Computed values

When Zn(0001) on MgGa2O4(001) (spinel structure) is calculated with r²SCAN+rVV10 with HSE06 band edges, the n-type Schottky barrier height is 1.37 eV.
We ran r²SCAN+rVV10 on AgGaTe2(110) grown on PbSe(110) and found that its work of separation is 0.73 J/m2, its shortest interfacial contact distance is 2.42 angstrom and its dipole potential step across the interface is 0.56 eV.